First-principles data

compound	space group	method	lowest optical phonon frequency at Γ (imaginary shown as negative) [cm⁻¹]
ordered Hf0.5Zr0.5Co2	F-43m, no. 216	PBEsol	109.4